First-principles data

According to r2SCAN ΔSCF, an O atom (of a hydroxyl; neighbours Zn at 2.01 Å (which has 4 O), In at 2.26 Å (6 O), In at 2.29 Å (3 O); H at 0.972 Å; 0.97 Å from the defect) at interstitial H (charge -1; as a hydroxyl; nearest metals Zn at 2.4 Å, Ga at 2.6 Å, In at 2.6 Å, In at 2.7 Å and Ga at 2.9 Å) in reduced-density amorphous InGaZnO4 (ρ = 5.24 g cm⁻³) (remark: a learned potential made the glass; metals trap two of the electrons, and in HSE06 such forms are almost never as stable as charge +1; without the cell's charged background, about 0.2 eV higher per unit of positive charge) has an E_B(O 1s) − ⟨E_B(O 1s, defect-free film)⟩ of 1.49 eV.

According to HSE06 ΔSCF on r2SCAN geometries, an O atom (neighbours Ga at 1.85 Å (which has 4 O), Ga at 1.85 Å (4 O), Zn at 1.89 Å (3 O); 2.84 Å from the defect) at an O vacancy (charge 0; the missing O was bonded to 2 Ga and 1 Zn; nearest metals Ga at 1.5 Å, Ga at 1.8 Å, Zn at 2.7 Å, Ga at 3.4 Å and Zn at 3.5 Å) in amorphous indium gallium zinc oxide with an atomic ratio of In:Ga:Zn = 1:3:2 (remark: not checked against measurements; a learned potential made the glass) has an E_B(O 1s) − ⟨E_B(O 1s, defect-free film)⟩ of 0.79 eV.

At the r2SCAN ΔSCF on HSE06 geometries level, an O atom (bonded to 2 Si at 1.61 to 1.63 Å with an angle of 166°; 1.6 Å from the defect's centre; 0.4 Å into the amorphous SiO2 from the interface) at a Si dangling bond (backed by two Si and one O) (charge 0; spin moment 1 μB; 0.8 Å into the Si0.75Ge0.25 from the interface) in a stack of SiO2 on Si0.75Ge0.25(001) pseudomorphic to Si (remark: atoms' shifts narrowly missed their lab check; one small model of the interface; the alloy is an ordered stand-in; the mean of any spin-split line) shows a ΔE_B(O 1s) referenced to the average line position inside the a-SiO2 layer without the defect of -1.06 eV.

At the PBEsol ΔSCF on r2SCAN+rVV10 geometries level, an O atom (in C5MoO5; bonded to C, and to Mo of the surface) of the adsorbed product of the step Mo(CO)6 → Mo(CO)5* + CO* on adsorbate-free Mo(110) (areal coverage of 0.89 per square nanometer) (remark: not checked against measurements; the product may have lower forms) shows an O 1s XPS chemical shift (work function of the adsorbate-free surface added) from O bound to C in gas-phase molybdenum hexacarbonyl of -4.13 eV.

According to RPBE ΔSCF on r2SCAN+rVV10 geometries, an O atom (bonded to H and C, and to Co of the surface) of intact adsorbed EtOH on bare Co(0001) (coverage 1.19 per nm²) (remark: not checked against measurements) has a core-level O 1s binding-energy shift (relative to O bonded to H and C in gaseous EtOH, after adding the adsorbate-free surface's work function) of -0.87 eV.

At the LAK ΔSCF on r2SCAN geometries level, an O atom (neighbours Ga at 1.90 Å (which has 4 O), Ga at 2.01 Å (5 O), Ga at 2.08 Å (6 O), In at 2.25 Å (6 O); 3.87 Å from the defect) at interstitial H (charge -1; as H on metal; nearest metals In at 1.9 Å, In at 2.3 Å, In at 2.7 Å, In at 3.2 Å and Ga at 3.4 Å) in amorphous In-Ga mixed oxide with a molar In-to-Ga ratio of 1:1 (remark: not checked against measurements; a learned potential made the glass; usually not the lowest form at this charge; without the cell's charged background, about 0.2 eV higher per unit of positive charge) shows an E_B(O 1s) − ⟨E_B(O 1s, defect-free film)⟩ of 0.19 eV.

At the PBEsol ΔSCF on r2SCAN geometries level, Be_{In} in c-indium oxide (charge -1, on the In site with 6 O at 2.13 to 2.23 Å, atom: O with 1 Be at 1.62 Å and 3 In at 2.22 to 2.31 Å, 1.6 Å from the defect) (remark: such values missed their lab check) shows an E_B(O 1s) − E_B(O 1s, perfect crystal) of -0.27 eV.

According to r2SCAN ΔSCF, an O atom (neighbours Ga at 1.89 Å (which has 4 O), Zn at 1.99 Å (4 O), In at 2.07 Å (5 O), Zn at 2.29 Å (5 O)) in amorphous indium gallium zinc oxide with an atomic ratio of In:Ga:Zn = 1:1:2 (melt-quench model no. 1, without defects) (remark: not checked against measurements; a learned potential made the glass) has an E_B(O 1s) − ⟨E_B(O 1s, defect-free film)⟩ of 0.15 eV.

At the LAK ΔSCF on r2SCAN geometries level, an O atom (neighbours Zn at 1.98 Å (which has 4 O), In at 2.14 Å (5 O), In at 2.15 Å (5 O), In at 2.22 Å (5 O); 2.43 Å from the defect) at an O vacancy holding one H (charge +1; as H on metal; the missing O was bonded to 4 In; nearest metals In at 2.1 Å, In at 2.1 Å, In at 2.4 Å, In at 2.5 Å and In at 3.6 Å) in amorphous In-Zn mixed oxide with a molar In-to-Zn ratio of 1:1 (remark: not checked against measurements; a learned potential made the glass; without the cell's charged background, about 0.2 eV higher per unit of positive charge) shows an E_B(O 1s) − ⟨E_B(O 1s, defect-free film)⟩ of 0.07 eV.

According to HSE06 ΔSCF on r2SCAN+rVV10 geometries, an O atom (in O2; bonded to O, and to Si of the surface) of reacted O2 (split into O (on N) and O (on Si)) on non-crystalline Si3N4 functionalized with NH2 at 4.3 groups/nm² and NH at 4.3 groups/nm² (areal coverage of 0.86 per square nanometer) (remark: not checked against measurements; one small patch, and a learned potential made the glass; the surface is metastable, as it has a lower form; other products may be lower; less sure, as electrons probably drifted into a level that the hole pulls down) has a ΔE_B(O 1s) relative to O bound to 2 H in H2O(g) of -5.35 eV.

According to HSE06 ΔSCF on r2SCAN geometries, H_{i}–Zn_{Sn} in rutile tin dioxide (charge -1, atom: O with 1 H at 0.99 Å, 2 Sn at 2.10 to 2.14 Å and 1 Zn at 2.35 Å, 1.0 Å from the defect) (remark: such values missed their lab check) has an E_B(O 1s) − E_B(O 1s, perfect crystal) of 1.19 eV.

According to PBEsol ΔSCF on r2SCAN+rVV10 geometries, an O atom (bonded to H and C) of intact adsorbed tBuCOOH on adsorbate-free Cu(111) (areal coverage of 1.14 per square nanometer) (remark: not checked against measurements) has a core-level O 1s binding-energy shift (relative to O bonded to H and C in gaseous tBuCOOH, after adding the adsorbate-free surface's work function) of -1.49 eV.